Computed values

Compound	Space group	Case	Method	Result
Zr2CN	R-3m, No. 166	-	GGA-PBE	density of states within about 0.2 eV of the Fermi level 0.250 states/eV per atom; mean Fermi velocity 8.267 10⁵ m/s
RhCo2	Immm, No. 71	(010) surface plane, film 3.6 angstroms in thickness	GGA-PBEsol	density of states within about 0.2 eV of the Fermi level 1.538 states/eV per atom; spin polarisation near the Fermi level -58.95 %; largest spin moment on one atom 1.934 μB